Substitutional Zr on the In site in wurtzite indium(III) nitride (space group P6_3mc) was studied in hybrid DFT (HSE06), where its r_min(Zr–N), charge state q = +1 equals 2.08 Å and its Zr displacement from the ideal lattice site, charge state +1 equals 0.02 Å.
Within hybrid DFT (HSE06), substitutional Zr on the B site in zinc blende boron nitride is found to have a r_min(Zr–N), charge state q = +1 of 1.89 Å, a Zr displacement from the ideal lattice site, charge state +1 of 0.04 Å, a r_min(Zr–N), charge state q = 0 of 1.89 Å and a Zr displacement from the ideal lattice site, charge state 0 of 0.17 Å.
Substitutional Zr on the Al site in ordered Ga0.125Al0.875N (space group Cm) (ordered-alloy cell, site 4b, N coordination number 4, mean interatomic distance to these N atoms 1.89 Å) was studied in hybrid DFT (HSE06), where its r_min(Zr–N), charge state q = +1 equals 2.02 Å, its Zr displacement from the ideal lattice site, charge state +1 equals 0.07 Å, its r_min(Zr–N), charge state q = 0 equals 2.03 Å, its Zr displacement from the ideal lattice site, charge state 0 equals 0.25 Å, its r_min(Zr–N), charge state q = -2 equals 2.03 Å and its Zr displacement from the ideal lattice site, charge state -2 equals 0.42 Å.
Substitutional Zr on the Y site in Al3YN4 (space group Cm) (alloy with ordered site occupancies) was studied in DFT (r2SCAN) (remark: this charge state isn't settled), where its r_min(Zr–N), charge state q = 0 equals 2.06 Å and its Zr displacement from the ideal lattice site, charge state 0 equals 0.16 Å.
Within DD-RSH-CAM, substitutional Zr on the Al site in ordered In0.125Al0.875N (space group Cm) (ordered-alloy cell, site 4b, N coordination number 4, mean interatomic distance to these N atoms 1.90 Å) is found to have a r_min(Zr–N), charge state q = +1 of 2.02 Å, a Zr displacement from the ideal lattice site, charge state +1 of 0.07 Å, a r_min(Zr–N), charge state q = 0 of 2.05 Å and a Zr displacement from the ideal lattice site, charge state 0 of 0.22 Å.